First-principles data

When w-BN (P63mc) is calculated with DFT-LDA (remark: doubtful: it includes the strain energy of another functional's geometry), the energy relative to the P-6m2 structure is -45.85 meV/atom.

We ran PET-OMAD-S (machine-learned potential) on ZrTiN$_{2}$ (#187) (initial symmetry P3m1) and found that its energy relative to the P-6m2 structure is 0.00 meV/atom.